Simulation summary

| Formula | Symmetry | System | Theory | Remark | Result |
|---|---|---|---|---|---|
| SnAg2BaS4 | #23 | conduction-band electrons | HSE06 + spin-orbit coupling | - | Seebeck coefficient S at T = 300 K and doping concentration 1e+18 cm⁻³ -347 μV K⁻¹; Seebeck coefficient S at T = 300 K and doping concentration 1e+19 cm⁻³ -163 μV K⁻¹; Seebeck coefficient S at T = 300 K and doping concentration 1e+20 cm⁻³ -46 μV K⁻¹ |
| ScLaBa3S6 | #167 | conduction-band electrons | HSE06 + spin-orbit coupling | - | Seebeck coefficient S at T = 300 K and doping concentration 1e+18 cm⁻³ -669 μV K⁻¹; Seebeck coefficient S at T = 300 K and doping concentration 1e+19 cm⁻³ -471 μV K⁻¹; Seebeck coefficient S at T = 300 K and doping concentration 1e+20 cm⁻³ -272 μV K⁻¹; Seebeck coefficient S at T = 300 K and doping concentration 1e+21 cm⁻³ -74 μV K⁻¹ |
| SrCaLaSbO6 | Pc | electrons | r²SCAN + spin-orbit coupling | - | Seebeck coefficient S at T = 300 K and doping concentration 1e+18 cm⁻³ -435 μV K⁻¹; Seebeck coefficient S at T = 300 K and doping concentration 1e+19 cm⁻³ -242 μV K⁻¹; Seebeck coefficient S at T = 300 K and doping concentration 1e+20 cm⁻³ -86 μV K⁻¹; Seebeck coefficient S at T = 300 K and doping concentration 1e+21 cm⁻³ -35 μV K⁻¹ |
| CsCl-type FeSi | - | hole carriers | r²SCAN + spin-orbit coupling | The undoped crystal's own electrons and holes change the coefficient by 10 μV/K or more up to 10²¹ per cm³ at 300 K, up to 10²¹ at 600 K and up to 10²¹ at 900 K, and the second set's often at heavier doping and lower temperature too. Those values hang on the overlap, and on giving electrons and holes the same relaxation time | Seebeck coefficient S at T = 300 K and doping concentration 1e+18 cm⁻³ 17 μV K⁻¹; Seebeck coefficient S at T = 300 K and doping concentration 1e+19 cm⁻³ 18 μV K⁻¹; Seebeck coefficient S at T = 300 K and doping concentration 1e+20 cm⁻³ 20 μV K⁻¹; Seebeck coefficient S at T = 300 K and doping concentration 1e+21 cm⁻³ 19 μV K⁻¹ |